- a free-standing (001) film of 6 cation layers cut from monoclinic (P21/c) ZrO2, 2×1 cell, bare, doped with 1 N for O and 1 F for O per 54 Å² cell, dopants in the second cation layer: PBEsol on r2SCAN+rVV10 geometries (remark: not checked against measurements) solution energy (taking up HF and NH3 and giving off H2O) 1.634 eV per N, change on doping in the vacuum-level step (face near the dopants minus far face) -0.01 eV
- a free-standing (001) film of 6 cation layers cut from antipolar orthorhombic (Pbca) Hf0.5Zr0.5O2, indexed on a 10.0 × 5.2 × 5.1 Å cell, Hf and Zr in alternate planes, bare, doped with 2 N for O and 1 O vacancy per 53 Å² cell, dopants in the second cation layer: one-shot HSE06 on r2SCAN+rVV10 orbitals and geometries (remark: not checked against measurements; includes a lasting rearrangement of the host; includes a move of the O vacancy to the surface) solution energy (taking up NH3 and giving off H2O) 2.379 eV per N